Calculated properties

When Bi5SbSr8 (I-4) is calculated with r2SCAN+rVV10, the first-neighbor distance r(Sr–Sb) is 3.34 Å and the first-neighbor distance r(Sr–Bi) is 3.38 Å.
When F5IrNa (C2/c) is calculated with DFT-r2SCAN, the electron mass parallel to the a-axis is 14 m_e and the electron mass parallel to the b-axis is 21 m_e.